Simulation summary

Ti25WO53 (space group C2) was studied in r2SCAN+U, where its shear modulus μ equals 62 GPa and its Young's modulus equals 167 GPa.
Within r2SCAN+rVV10, tetragonal Ca3PbSe4 (space group #139) is found to have a V/N of 26.7 Å³ per atom.
Within an optimally tuned hybrid with spin-orbit coupling, rhombohedral Ca3CuGa2P3S (space group #160) is found to have a calculated band gap of 0.78 eV.
Within r2SCAN+rVV10, the (11-1) facet of monoclinic BiLi3Mg2O6 (space group #12) is found to have a surface energy σ of 1.28 J m-2.
trigonal Co2IrPd6 (space group #164) was studied in r²SCAN, where its crystallographic density D_x equals 12.45 g/cm³, its E_coh equals 4.55 eV/atom and its DOS(E_F) equals 1.083 per eV per atom.
Within r2SCAN+rVV10, the (31-1) facet of monoclinic ordered CdSnSb1.5As0.5 (space group #5) is found to have a surface energy σ of 0.54 J m-2.
Within r²SCAN, Sr12BiV7O32 (space group P1) is found to have a net spin moment of 0.00 Bohr magnetons per atom.
Within r²SCAN, hexagonal CdO2Tl2 (space group #186) is found to have a crystallographic density D_x of 9.60 g/cm³, a formation energy with respect to competing phases of 9 meV per atom and an E_coh of 3.08 eV/atom.
monoclinic CaHo4N4 (space group #10) was studied in r²SCAN (remark: 4f moments left out; the magnetic order is undecided), where its net spin moment equals 0.06 Bohr magnetons per atom.
triclinic AlO18Si7V (space group #1) was studied in r2SCAN+rVV10, where its net spin moment equals 0.00 Bohr magnetons per atom.
rhombohedral Bi2CaSe4 (space group #166) was studied in r2SCAN+rVV10, where its V/N equals 28.4 Å³ per atom.
Within r²SCAN, the (011) facet of orthorhombic Ag5Ba6 (space group #71) is found to have a surface energy σ of 0.45 J m-2.
orthorhombic B3NiTi (space group #63) was studied in r²SCAN, where its crystallographic density D_x equals 5.55 g/cm³, its formation energy with respect to competing phases equals 46 meV per atom, its E_coh equals 6.30 eV/atom and its DOS(E_F) equals 0.32 per eV per atom.
The (10-1) facet of monoclinic Bi17GdSSe18Te17 (space group #8) was studied in r2SCAN+rVV10, where its surface energy σ equals 0.30 J m-2.
Within HSE06, monoclinic ordered Hf0.5Zr0.5O2 (space group #4) is found to have a calculated E_g (direct) of 5.41 eV and a calculated E_g (with SOC) of 5.34 eV.
Within r2SCAN+rVV10, tetragonal CdTe4Tl2 (space group #82) is found to have an incompressibility of 27 GPa.